Crystal, Space group, System, Theory, Result
Al₃Ca₂Si₄, P2₁, "Siᵢ⁰, 36-atom cell, from the pure elements", SevenNet-l3i5 (machine-learned potential), E_f 1.73 eV
Pd8AgZn2, -, "(010) film, about 10 Å thick (on the ordered crystal's own axes)", vdW-DF-cx, calculated VBM–CBM gap 0.00 eV
Ir2CoZn, R3m, -, MACE-MPA-0 (machine-learned potential), incompressibility 251 GPa
RhMnAs, P6₃mc, "(112̄0) slab, 6.0 Å film", GGA-PBEsol, work function 4.63 eV